{"compound": "Ru2FeGa intermetallic", "space_group": "P4/mmm, no. 123", "method": "r²SCAN", "largest atomic moment [μB]": 3.17, "magnetisation [T]": 0.00, "size of the spin polarisation at Fermi level [%]": 0.0, "lead of parallel spins over the best other order [meV per magnetic atom]": -32}
{"compound": "Tl2Cu2SnSe4 (thallium copper tin selenide)", "space_group": "P42/mcm, no. 132", "method": "r²SCAN+rVV10", "bulk modulus [GPa]": 34}
{"compound": "TlAuSe2 (thallium gold selenide)", "space_group": "P4/mbm, no. 127", "method": "r²SCAN", "density [g/cm³]": 8.36, "energy above competing phases [meV/atom]": -20, "cohesive energy [eV/atom]": 2.92}
{"compound": "MgSiN2 (magnesium silicon nitride)", "space_group": "P41212, no. 92", "method": "r²SCAN", "density [g/cm³]": 3.08, "energy above competing phases [meV/atom]": 26, "cohesive energy [eV/atom]": 5.33, "measured": "MgSiN2 (Pna21): density = 3.12 g/cm³ (X-ray density, X-ray powder diffraction)"}
{"compound": "Ta2CN", "space_group": "R-3m, no. 166", "system": "compare: mixture", "method": "RPBE against the same mixture", "energy in RPBE above the mixture of its competing phases [meV per atom]": 109}
{"compound": "ScPdZn intermetallic", "space_group": "Cmcm, no. 63", "method": "r²SCAN", "volume [Å³ per atom]": 17}
{"compound": "HfWF3 (hafnium tungsten fluoride)", "space_group": "Pmmm, no. 47", "method": "r²SCAN", "shear modulus [GPa]": 35, "Young's modulus [GPa]": 92}
{"compound": "AuIn2 intermetallic", "space_group": "R-3m, no. 166", "method": "r²SCAN", "formation energy [eV per atom]": -0.2, "measured": "AuIn2 (Fm-3m): formation enthalpy = -18 kcal/mol (298.15 K)"}
{"compound": "NaPbBrF2", "space_group": "Cmcm, no. 63", "method": "r²SCAN+rVV10", "density [g/cm³]": 5.86, "cohesive energy [eV/atom]": 3.80}
{"compound": "MgRhSi (magnesium rhodium silicide)", "space_group": "P4/nmm, no. 129", "method": "r²SCAN", "net magnetic moment [μB per atom]": 0.0}
{"compound": "KAu2 intermetallic", "space_group": "I4/mmm, no. 139", "method": "PBE", "density [g/cm³]": 8.46, "energy above competing phases [meV/atom]": 83, "cohesive energy [eV/atom]": 2.55, "states at Fermi level [per eV per atom]": 0.30}
{"compound": "BaY2F8 (BYF)", "space_group": "C2/m, no. 12", "method": "HSE06", "calculated band gap [eV]": 9.5}
{"compound": "MnFeTe2 (manganese iron telluride)", "space_group": "Pccm, no. 49", "system": "double counting: following, kelvin: 600", "method": "PBEsol+DMFT at 600 K", "magnetic ions' share of the states at the poorer edge of that gap [%]": 67}
{"compound": "NaMo3Te3 (sodium molybdenum telluride)", "space_group": "P63/m, no. 176", "method": "r²SCAN+rVV10", "net magnetic moment [μB per atom]": 0.0}
{"compound": "Ba2ZnWO6", "space_group": "Fm-3m", "method": "r²SCANh", "formation energy [eV per atom]": -2.7}
{"compound": "BaMnI4", "space_group": "I41/amd", "method": "r²SCAN+U", "formation energy [eV per atom]": -1.4}
{"compound": "LiBa2AlSi2 (lithium barium aluminum silicide)", "space_group": "Imm2, no. 44", "method": "r²SCAN", "net magnetic moment [μB per atom]": 0.0}
{"compound": "BaGaGe5 (barium gallium germanide)", "space_group": "C2, no. 5", "method": "PBEsol", "net magnetic moment [μB per atom]": 0.0}
{"compound": "Tl3Ge2F11", "space_group": "P-1, no. 2", "method": "r²SCAN", "volume [Å³ per atom]": 16}
{"compound": "CsAg2TaS4 (cesium silver tantalum sulfide)", "space_group": "I-42m, no. 121", "method": "r²SCAN+rVV10", "net magnetic moment [μB per atom]": 0.0}
{"compound": "alpha-NaVO3", "space_group": "C2/c", "method": "PBE", "formation energy [eV per atom]": -2.3, "measured": "formation enthalpy = -1151 kJ/mol (298 K)"}
{"compound": "Zr5BeSn3 intermetallic", "space_group": "P63/mcm, no. 193", "method": "PBEsol", "calculated band gap [eV]": 0.0}
{"compound": "CsKSbCl6", "space_group": "P-1, no. 2", "method": "HSEsol", "formation energy [eV per atom]": -1.5}
{"compound": "Co(OH)3", "space_group": "Cm, no. 8", "method": "r²SCAN+U+rVV10", "calculated least direct gap [eV]": 3.35}